Task: estimate the r2SCAN result for the F-for-O substitution in amorphous In-Zn oxide with 2 In to every 1 Zn (charge +1, as a fluoride ion, with F bonded to In at 2.22 Å, In at 2.42 Å, In at 2.45 Å, In at 2.49 Å) (remark: a learned potential made the glass).
Answer: harmonic wavenumber of the highest localised defect vibration (host immobilised) 339 1/cm and Bader charge on that F atom -0.81 e

Task: estimate the r²SCAN-D4//ωB97X-D3(BJ) result for the gas-phase dissociative electron attachment e⁻ + Cd(OH)2 → Cd(OH) + OH⁻ (remark: not checked against measurements).
Answer: thermochemical threshold at 0 K 1.75 eV

Task: estimate the r2SCAN result for an O atom (bonded to 1 Ga and 3 Zn; 2.95 Å from the defect) at an O vacancy (charge 0; the missing O was bonded to 1 In, 1 Ga and 2 Zn; nearest metals Zn at 1.5 Å, Ga at 2.0 Å, Zn at 2.3 Å, In at 2.9 Å and Ga at 3.3 Å) in amorphous InGaZnO4 (a-InGaZnO4) (remark: such values missed their lab check; a learned potential made the glass).
Answer: oxygen-17 quadrupolar coupling C_Q 2.49 MHz and EFG asymmetry parameter η 0.46

Task: estimate the r2SCAN result for a Ga atom (bonded to 4 O; 3.89 Å from the defect) at an O vacancy holding one H (charge +1; as H on metal; the missing O was bonded to 4 In; nearest metals In at 2.0 Å, In at 2.3 Å, In at 2.5 Å, In at 2.7 Å and In at 3.6 Å) in amorphous 2:1:1 indium-gallium-zinc oxide (remark: such values missed their lab check; a learned potential made the glass).
Answer: nuclear quadrupole coupling constant C_Q of ⁷¹Ga 21.1 MHz and EFG asymmetry parameter η 0.07

Task: estimate the HSE06 ΔSCF on HSE06+D3(BJ) geometries result for a Hf atom (bonded to 5 O at 2.00 to 2.08 Å and 1 Se at 3.15 Å; 1.6 Å into the amorphous HfO2 from the interface) in a stack of HfO2 (amorphous) on WSe2 (monolayer) (remark: atoms' shifts narrowly missed their lab check; one small model of the interface; the frozen core made Hf's shifts 21% too large in test molecules).
Answer: Hf 4f binding energy shift relative to the average inside the amorphous HfO2 -0.19 eV

Q: What does r²SCAN+rVV10 + harmonic transition-state theory on rescaled rev-vdW-DF2 geometries and vibrations give for penetration of atomic oxygen into the silicon-terminated (111) surface of C54-phase TiSi2 (axes a < b < c, 1.5 O atoms/nm², from its most stable site on the surface to that up to 2.15 Å deep) (remark: not checked against measurements; the clean surface is partly reconstructed)?
A: The log₁₀(k/s⁻¹) at 200 °C is -8.3, the log₁₀(k/s⁻¹) at 300 °C is -4.6 and the log₁₀(k/s⁻¹) at 400 °C is -2.0.

Q: What does transition-state theory on HSE06-D3(BJ)//r²SCAN+rVV10 give for the reaction O-H* + Ru(PhEt)(Et-chd) → O-Ru(PhEt)(Et-chd·H)* (Ru(PhEt)(Et-chd) = (1-ethyl-1,4-cyclohexadiene)(ethylbenzene)ruthenium) at a full inhibitor layer of acetic acid (bound by AcOH + OH* → C2H3O2* + H2O; 3.4 per nm²), less one molecule per cell, on amorphous SiO2 with 4.1 OH/nm² (1.45 nm² cell, gas at 10 Pa) (remark: not checked against measurements; a spectator ligand has slipped on or left its metal; an unconfirmed saddle; crowded by its periodic images; one patch of a glass that a learned potential made; the product can fall back, so it assumes a further step that takes 1 s; the slab has a lower form; with estimated vibrations)?
A: The common logarithm of the net per-site reaction rate in s⁻¹ at 150 °C, competition from other reactions ignored is -21.2, the common logarithm of the net per-site reaction rate in s⁻¹ at 250 °C, competition from other reactions ignored is -20.3 and the common logarithm of the net per-site reaction rate in s⁻¹ at 350 °C, competition from other reactions ignored is -19.7.

Task: estimate the LAK on r²SCAN geometries result for an O atom (bonded to 2 In and 1 Zn; 2.77 Å from the defect) at an O vacancy holding one H (charge -1; as H on metal; the missing O was bonded to 3 In and 1 Zn; nearest metals Zn at 1.7 Å, In at 2.1 Å, In at 2.4 Å, In at 2.5 Å and In at 3.5 Å) in amorphous 3:1:2 indium-gallium-zinc oxide (remark: such values missed their lab check; a learned potential made the glass; it may ionize in a larger cell; metals trap two of the electrons, and in HSE06 such forms are almost never as stable as charge +1).
Answer: oxygen-17 quadrupolar coupling C_Q 5.32 MHz

Q: What does r²SCAN+rVV10//rev-vdW-DF2 give for *C2H4 + *O → *CH2CH + *OH on W(110) (remark: the same calculation in rev-vdW-DF2 missed its lab check)?
A: The activation barrier with respect to the separately adsorbed reactants is 1.56 eV.

Task: estimate the LDA on r²SCAN geometries result for the (1,2) stacking fault on (0001) in carborundum (SiC) (space group P63mc) (4H polytype, Zhdanov numbers counted towards the Si face) (remark: not checked against measurements).
Answer: fault energy per unit area 15.3 mJ/m²

Q: What does HSE06 give for Tl on Si's site in diamond cubic Si (space group Fd-3m) (charge 0, spin 1/2, about C3v symmetry, nucleus: Si with 3 Si at 2.33 Å and 1 Tl at 2.64 Å, with the most spin) (remark: probably depends on the cell's size; the isotropic part lacks core polarization)?
A: The smallest-magnitude principal value of the ²⁹Si hyperfine tensor is -10.5 MHz, the ²⁹Si principal hyperfine coupling constant (intermediate in magnitude) is -10.5 MHz and the ²⁹Si principal hyperfine coupling constant of largest magnitude is -94.1 MHz.

Q: What does ωB97M-V/SMD//B3LYP-D4 with no outer waters give for [FeCl(OH)(H2O)4]⁺ in aqueous solution (octahedral, sextet)?
A: The IAO partial charge of Fe is 1.83 e, the chlorine ligand partial charge from intrinsic atomic orbital analysis is -0.67 e, the average net charge per water ligand from IAO population analysis is 0.10 e, the hydroxide ligand IAO charge is -0.58 e, the max q_IAO(H) is 0.441 e and the spin population on Fe is 4.26.

Task: estimate the r²SCAN-D4//ωB97X-D3(BJ) result for the gas-phase dissociative electron attachment e⁻ + disilazane → NSi2H6⁻ + H (remark: not checked against measurements).
Answer: thermochemical threshold at 0 K 1.57 eV

Task: estimate the HSE06 on r²SCAN geometries result for an O atom (neighbours Zn at 1.93 Å (which has 4 O), In at 2.14 Å (6 O), In at 2.15 Å (5 O); 5.01 Å from the defect) at an O vacancy holding two H (charge +1; as two H on metals; the missing O was bonded to 4 Zn; nearest metals Zn at 1.8 Å, Zn at 2.1 Å, Zn at 2.5 Å, Zn at 2.8 Å and Ga at 3.4 Å) in amorphous In-Ga-Zn oxide (In:Ga:Zn = 1:3:6) (remark: a learned potential made the glass; the structure isn't a minimum in HSE06; this form is never the stable one in HSE06).
Answer: ¹⁷O isotropic hyperfine coupling constant -12.9 MHz, smallest-magnitude principal value of the ¹⁷O hyperfine tensor 17.2 MHz, intermediate-magnitude ¹⁷O A-tensor principal component 17.7 MHz and largest-magnitude principal value of the ¹⁷O hyperfine tensor -73.6 MHz

Task: estimate the rev-vdW-DF2 result for CH3CCHCCH3(ads) → CH3CCHCCH2(ads) + H(ads) on Al-terminated RuAl(100) (remark: not checked against measurements).
Answer: reaction energy with each species adsorbed separately 0.37 eV

Task: estimate the PBE0-D3(BJ) result for the gas-phase reaction IrCp(CO)2 + NH3 → Ir(NH2)(CO)2 + CpH (remark: not checked against measurements).
Answer: enthalpy change of the reaction at 298 K 153.7 kJ/mol and ΔS_rxn at 298 K and 1 bar 24 J/(mol K)

Q: What does DD-RSH-CAM give for the Co_{Ti} defect in tetragonal barium metatitanate (space group P4mm) (remark: the perfect host is probably unstable at 0 K; the carriers may be the host's own; a charge may not be stable; a further charge may be stable; this method missed its lab check)?
A: The highest stable charge q is 3 e.

Task: estimate the CCSD(T)//ωB97X-D3(BJ) result for the gas-phase dissociative ionization e⁻ + TaCl2(OMe) → TaCl2 + OCH3⁺ (rearranged) + 2 e⁻ (remark: not checked against measurements; a ground state's spin is unsure).
Answer: thermochemical threshold at 0 K 12.27 eV

Q: What does PBE0-D3(BJ)//ωB97X-D3(BJ) give for the gas-phase dissociative ionization e⁻ + GaMe3(CO) → GaMe2(CO)⁺ + CH3 + 2 e⁻ (remark: not checked against measurements)?
A: The thermochemical threshold at 0 K is 8.78 eV.

Task: estimate the rev-vdW-DF2//r²SCAN+rVV10 result for tetrakis(dimethylamido)molybdenum adsorbed on clean (0001) surface of ruthenium (1.01 nm² cell) (remark: this method missed its lab check on desorption; crowded by its periodic images).
Answer: adsorption energy for molecular (undissociated) adsorption, negative if favourable -3.73 eV

Task: estimate the r²SCAN+rVV10//rev-vdW-DF2 result for IrF5 adsorbed on Ir(211) (remark: the same calculation in rev-vdW-DF2 missed its lab check on binding energies).
Answer: harmonic Gibbs free energy of adsorption at 10 Pa and 200 °C -3.71 eV, harmonic Gibbs free energy of adsorption at 10 Pa and 300 °C -3.41 eV and harmonic Gibbs free energy of adsorption at 10 Pa and 400 °C -3.11 eV

Q: What does PBEsol give for rutile TiO2 with 1 Ti replaced by Hf in a supercell of 8 formula units ((110) film at +2% biaxial strain, space group Cm, the ideal rutile cell's axes a ≤ b) (remark: the same calculation in r2SCAN+rVV10 missed its lab check; functionals disagree on whether it's polar; for one orientation of the dopants; the cell is polar, so this may be a frozen ferroelectric's response; r2SCAN+rVV10 missed a lab check of how strain shifts anatase's soft mode; undoped rutile TiO2 comes out much too soft)?
A: The a-axis soft-mode frequency is 53 1/cm, the wavenumber of the soft transverse optical phonon polarised along b is 53 1/cm, the soft-mode wavenumber along c is 53 1/cm, the soft-mode fraction of the ionic dielectric constant along a is 0.31, the soft-mode dielectric strength normalised to the sum over all polar phonons (E ∥ b) is 0.31 and the Δε_soft/ε_ion along c is 0.25.

Task: estimate the r²SCAN-D4//ωB97X-D3(BJ) result for the gas-phase dissociation Co(OAc) → Co + OAc (remark: not checked against measurements).
Answer: dissociation energy at 0 K 3.53 eV

Q: What does ωB97M-V//PBE0-D3(BJ) give for the gas-phase reaction ZrH(OMe)3 → Zr(OMe)3 + H (remark: not checked against measurements)?
A: The enthalpy of bond dissociation at 298 K is 314.8 kJ/mol, the G(products) − G(reactants) at 298 K and 1 bar is 277 kJ/mol, the G(products) − G(reactants) at 500 K and 1 bar is 251 kJ/mol and the G(products) − G(reactants) at 700 K and 1 bar is 224 kJ/mol.